DFT results

When MnZnF5 (C2/c, No. 15) is calculated with r²SCAN+U, the calculated density is 4.04 g/cm³ and the energy above the convex hull of competing phases is 34 meV/atom.